Simulation summary

Task: estimate the HSE06 result for Al₃NiTi₂ (R3̄m, #166) (in the Hf₂NiAl₃ lattice).
Answer: net spin moment 0.47 μ_B/atom

Task: estimate the PBEsol result for CoMo₅Pd₃Pt (Pmm2, #25) (in the Cu₅CoPd₃Pt lattice).
Answer: net spin moment 0.02 μ_B/atom

Q: What does HISS give for RuCo4Ni5 (P3m1)?
A: The net spin moment is 1.29 μ_B/atom.

Q: What does HSE06 give for Cu₃Fe₆Ni₂Pd (P4/mmm, #123)?
A: The net spin moment is 1.65 μ_B/atom.

Q: What does LDA give for Co₄Mn₃Ni₅ (Pmm2, #25)?
A: The net spin moment is 0.88 μ_B/atom.

Q: What does TM give for W2CoPd4Cu (P4/mmm)?
A: The net spin moment is 0.42 μ_B/atom.

Task: estimate the r2SCAN result for O₆RuSr₃ (R3̄, #148).
Answer: net spin moment 0.20 μ_B/atom

Q: What does PBEsol give for Co₄Pd₃Pt (I4/mmm, #139)?
A: The net spin moment is 1.10 μ_B/atom.